Simulation summary

Ni$_2$PdSi$_4$ [R-3m] by SevenNet-l3i5 (machine-learned potential) => lowest optical phonon at the zone centre (negative if imaginary) 48.48 cm⁻¹